DFT results

Formula  Symmetry  Case  Functional  Remark  Result
O9 Pb3 Sn1 Ti2  Pm  [010] axis strained uniaxially by +1.6%  MACE-MPA-0 (machine-learned potential)  -  volume 14.8 Å³ per atom
Ti2SiO6  C2  -3% uniaxial strain along [001]  r2SCAN  doubtful  mean electron effective mass 1.83 electron masses